formula; system; theory; remark; result
amorphous Ta2O5 with 4.7 OH per nm²; "reaction C2H5O* + H2O → EtOH + OH* at a full inhibitor layer of ethanol (bound by EtOH + OH* → C2H5O* + H2O; 4.7 per nm²), 1.27 nm² cell"; ωB97M-V//r²SCAN+rVV10; "r2SCAN+rVV10 missed its lab check on layers' densities and losses; one patch of a glass that a learned potential made; the slab has a lower form"; "activation energy E_a referenced to the adsorbed state 0.73 eV; apparent activation energy relative to the separated reactants 0.07 eV; adsorbed-product state energy with respect to the isolated reactants -0.36 eV; reaction energy between isolated reactants and isolated products 0.37 eV; ΔE_des (gaseous product) 0.73 eV"
bare Rh(111) surface; reaction MoF6 → MoF5* + F*, A = 0.99 nm² per cell; RPBE//r²SCAN+rVV10; "r2SCAN+rVV10 missed its lab check on barriers; its electronic state is in doubt; r2SCAN+rVV10's magnetism here may be an artefact"; "activation energy E_a referenced to the adsorbed state 1.14 eV; apparent activation energy relative to the separated reactants 1.18 eV"
bare TiN(100) slab; "reaction [C6H6N]* + ZrCp(NMe2)3 → NMe2* + [C6H6N]Zr(C5H5)(NMe2)2 (ZrCp(NMe2)3 = (cyclopentadienyl)tris(dimethylamido)zirconium) at a full inhibitor layer of aniline (bound by aniline → C6H6N* + ½ H2; 4.5 per nm²), A = 1.78 nm² per cell"; optB88-vdW//r²SCAN+rVV10; "not checked against measurements; from a constrained structure, not a true saddle; its electronic state is in doubt"; activation energy E_a referenced to the adsorbed state 5.76 eV
bare Cu(111) surface; "reaction C3H7O* → C3H6O + H* at a full inhibitor layer of isopropanol (bound by iPrOH → C3H7O* + ½ H2; 3.4 per nm²), A = 1.48 nm² per cell"; r²SCAN+rVV10; this method missed its lab check on layers' densities and losses; "reaction barrier 1.18 eV; reaction energy with products adsorbed 0.57 eV; energy of reaction to the separated products 1.11 eV; ΔE_des (gaseous product) 0.54 eV"
Si(100)-2×1 fully covered by H–Si–Si–OH dimers with the same orientation along the row; reaction Si-H* + Ru(tmm)(CO)3 → Si-Ru(CO)3(tmm·H)* (Ru(tmm)(CO)3 = tricarbonyl(trimethylenemethane)ruthenium), A = 1.18 nm² per cell; rev-vdW-DF2//r²SCAN+rVV10; "r2SCAN+rVV10 missed its lab check on barriers; from a constrained structure, not a true saddle"; "activation energy E_a referenced to the adsorbed state 1.63 eV; apparent activation energy relative to the separated reactants 1.11 eV"
amorphous TiO2 with 4.1 OH per nm², carrying the product of O-H* + Ru(chd)(CO)3 → O-Ru(CO)3(chd·H)*; reaction Ru(CO)3(chd·H)* + H2 → Ru(CO)2(chd·H)(H2)* + CO, A = 1.46 nm² per cell; rev-vdW-DF2//r²SCAN+rVV10; "not checked against measurements; a lower path may exist; one patch of a glass that a learned potential made; the ligand could probably leave far faster unaided"; "activation energy E_a referenced to the adsorbed state 1.42 eV; apparent activation energy relative to the separated reactants 1.32 eV"
OH-terminated monoclinic HfO2(-111) (2.3 terminal and 2.3 bridging OH nm⁻²); "reaction Hf(NEtMe)4 → Hf(NEtMe)3* + NEtMe* (with further changes of bonds; Hf(NEtMe)4 = tetrakis(ethylmethylamido)hafnium), A = 1.31 nm² per cell"; r²SCAN+rVV10; "this method missed its lab check on barriers; crowded by its periodic images"; "activation energy E_a referenced to the adsorbed state 0.74 eV; apparent activation energy relative to the separated reactants -1.76 eV"
a-MoO3 with 4.1 OH/nm² (Mo native oxide model); "reaction Ru(tmm)(CO)3 → Ru(tmm)(CO)2* + CO (Ru(tmm)(CO)3 = tricarbonyl(trimethylenemethane)ruthenium) at a full inhibitor layer of pyridine (bound by pyridine → C5H4N* + H*; 2.0 per nm²), A = 1.46 nm² per cell"; HSE06-D3(BJ)//r²SCAN+rVV10; "not checked against measurements; a structure isn't fully relaxed; its electronic state is in doubt; one patch of a glass that a learned potential made"; activation energy E_a referenced to the adsorbed state 1.85 eV
bare Ru(0001); "reaction SiC4H10* + SiC4H9* + H* → Si2C4H11* + C4H9* at a full inhibitor layer of butylsilane (bound by SiH3(nBu) → SiC4H10* + H2; 6.3 per nm²), 1.57 nm² cell"; r²SCAN+rVV10; this method missed its lab check on layers' densities and losses; reaction barrier 2.56 eV
bare W(110) surface; reaction Ru(acac)3 → Ru(acac)2* + acac* (Ru(acac)3 = tris(acetylacetonato)ruthenium), A = 1.48 nm² per cell; optB88-vdW//r²SCAN+rVV10; "r2SCAN+rVV10 missed its lab check on barriers; a higher saddle may lie on the way; a lower path may exist; a structure isn't fully relaxed; crowded by its periodic images; the adsorbed molecule has a nearly broken bond"; activation energy E_a referenced to the adsorbed state 1.20 eV
hydroxylated ZrO2(-111) in the monoclinic phase, with 4.5 bridging OH/nm²; reaction Ru(acac)2(CO)2 → Ru(acac)2(CO)* + CO (Ru(acac)2(CO)2 = bis(acetylacetonato)dicarbonylruthenium), A = 1.33 nm² per cell; r²SCAN+rVV10; "this method missed its lab check on barriers; crowded by its periodic images; includes a rearrangement of the surface; the adsorbed molecule has a nearly broken bond"; activation energy E_a referenced to the adsorbed state 2.81 eV
Cu2O(100) with 5.6 bridging OH per nm² (a model of copper's native oxide), carrying the product of Mo(C6H6)2 → C12H11Mo* + H* (by C-H scission); reaction Mo(C6H6)(C6H5)* + H2 → Mo(C6H5)(H2)* + C6H6 (with the co-reactant's H-H bond parted), A = 1.43 nm² per cell; HSE06-D3(BJ)//r²SCAN+rVV10; "not checked against measurements; a higher saddle may lie on the way; a lower path may exist; an approximate top, which may be no true saddle; an unconfirmed saddle; the precursor's own reaction is doubtful"; "activation energy E_a referenced to the adsorbed state 1.40 eV; apparent activation energy relative to the separated reactants 1.27 eV"
amorphous Si3N4 with 4.3 NH2 and 4.3 NH per 100 Å² of surface; "reaction N-H* + Ru(EtCp)2 → N-Ru(EtCp)* + EtCpH (Ru(EtCp)2 = bis(ethylcyclopentadienyl)ruthenium) at a full inhibitor layer of 1,2-ethanedithiol (bound by ethanedithiol + NH2* → C2H5S2* + NH3; 3.4 per nm²), A = 1.16 nm² per cell"; r²SCAN+rVV10; "not checked against measurements; an unconfirmed saddle; crowded by its periodic images; its edge-sharing tetrahedra may be unusually reactive; one patch of a glass that a learned potential made; the reference layer relaxed to a lower form; the slab has a lower form"; activation energy E_a referenced to the adsorbed state 3.48 eV
bare Co(0001) surface; reaction Mo(NtBu)2(NMe2)2 → Mo(NtBu)(NMe2)2* + NtBu* (Mo(NtBu)2(NMe2)2 = bis(tert-butylimido)bis(dimethylamido)molybdenum), A = 1.47 nm² per cell; r²SCAN+rVV10; "this method missed its lab check on barriers; a higher saddle may lie on the way"; "activation energy E_a referenced to the adsorbed state 0.18 eV; apparent activation energy relative to the separated reactants -2.66 eV"
bare NiAl(110) slab; reaction MoF6 → MoF5* + F*, A = 0.92 nm² per cell; r²SCAN+rVV10; "this method missed its lab check on barriers; a higher saddle may lie on the way; a lower path may exist; other bonds change too; the adsorbed molecule has a nearly broken bond"; activation energy E_a referenced to the adsorbed state 0.04 eV
4H-SiC(0001) with 1 ML of H (one atop each surface Si); reaction Si-H* + Ru(dmbd)(CO)3 → Si-Ru(CO)3(dmbd·H)* (Ru(dmbd)(CO)3 = tricarbonyl(2,3-dimethylbutadiene)ruthenium), A = 0.98 nm² per cell; ωB97M-V//r²SCAN+rVV10; "r2SCAN+rVV10 missed its lab check on barriers; on the hexagonally stacked one of this polytype's two terraces"; "activation energy E_a referenced to the adsorbed state 2.31 eV; apparent activation energy relative to the separated reactants 1.76 eV"
bare cubic TaN(100), distorted; reaction Ru(EtCp)(NC4H4) → Ru(NC4H4)* + EtCp* (Ru(EtCp)(NC4H4) = (ethylcyclopentadienyl)(pyrrolyl)ruthenium), 1.54 nm² cell; optB88-vdW//r²SCAN+rVV10; "r2SCAN+rVV10 missed its lab check on barriers; a higher saddle may lie on the way; a structure isn't fully relaxed; crowded by its periodic images; its electronic state is in doubt; the adsorbed molecule has a nearly broken bond; the ideal slab's distortion is peculiar to this cell"; activation energy E_a referenced to the adsorbed state 1.30 eV
disordered RuO2 layer on Ru(0001), with 3.8 OH per nm² (a model of ruthenium's native oxide); "reaction C3H9OSi* + H2O → C3H10OSi + OH* at a full inhibitor layer of (dimethylamino)trimethylsilane (bound by SiMe3(NMe2) + H* → SiC3H9* + C2H7N; 2.5 per nm²), 1.57 nm² cell"; rev-vdW-DF2//r²SCAN+rVV10; "r2SCAN+rVV10 missed its lab check on layers' densities and losses; a higher saddle may lie on the way; its electronic state is in doubt; one patch of a glass that a learned potential made"; "activation energy E_a referenced to the adsorbed state 1.14 eV; apparent activation energy relative to the separated reactants 0.38 eV"
(2×1)-reconstructed Si0.5Ge0.5(100) with each dimer atom capped by one Cl; reaction SiCl4 → SiCl3* + Cl* (opening one of the surface's Si-Ge bonds), A = 1.22 nm² per cell; rev-vdW-DF2//r²SCAN+rVV10; "r2SCAN+rVV10 missed its lab check on barriers; one random arrangement of the alloy"; "activation energy E_a referenced to the adsorbed state 2.82 eV; apparent activation energy relative to the separated reactants 2.56 eV"
AlN(0001), with NH2 on three in four of the top Al atoms and NH3 on the rest, carrying the product of N-H* + MoO2(acac)2 → N-MoO(OH)(acac)2*; reaction MoO(OH)(acac)2* + H2 → (MoO(OH)(acac)2·H2)* (with its H-H bond parted), A = 1.00 nm² per cell; r²SCAN+rVV10; "not checked against measurements; the path was followed in a higher electronic state; the polar slab has an unscreened field; the precursor's own reaction is doubtful; the reference surface relaxed to a lower form"; "activation energy E_a referenced to the adsorbed state 1.66 eV; apparent activation energy relative to the separated reactants 1.53 eV"
bare (010) surface plane of NiSi (Pnma indexing, shortest cell edge along b); "reaction C4H9S* → C4H8 + SH* at a full inhibitor layer of butanethiol (bound by BuSH → C4H9S* + H*; 4.4 per nm²), A = 1.13 nm² per cell"; r²SCAN+rVV10; "this method missed its lab check on layers' densities and losses; the slab has a lower form"; "reaction barrier 1.47 eV; reaction energy with products adsorbed 0.98 eV; energy of reaction to the separated products 1.58 eV; ΔE_des (gaseous product) 0.60 eV"
adsorbate-free amorphous Al2O3; reaction RuCp2 → Ru(C5H5)* + C5H5* (RuCp2 = bis(cyclopentadienyl)ruthenium), A = 1.11 nm² per cell; r²SCAN+rVV10; "this method missed its lab check on barriers; a lower path may exist; includes a rearrangement of the surface; one patch of a glass that a learned potential made"; activation energy E_a referenced to the adsorbed state 2.62 eV
amorphous SiO2 with 4.1 OH per nm²; reaction O-H* + Ir(MeCp)(chd) → O-Ir(MeCp)(chd·H)* (Ir(MeCp)(chd) = (1,3-cyclohexadiene)(methylcyclopentadienyl)iridium), 1.45 nm² cell; r²SCAN+rVV10; "this method missed its lab check on barriers; one patch of a glass that a learned potential made; the saddle may be that of another motion; the slab has a lower form"; "activation energy E_a referenced to the adsorbed state 0.93 eV; apparent activation energy relative to the separated reactants -0.20 eV"
bare Si-Co-Si-terminated CoSi2(111) surface; "reaction C4H9S* → C4H9* + S* at a full inhibitor layer of butanethiol (bound by BuSH → C4H9S* + H*; 3.6 per nm²), A = 1.10 nm² per cell"; optB88-vdW//r²SCAN+rVV10; r2SCAN+rVV10 missed its lab check on layers' densities and losses; reaction barrier 1.34 eV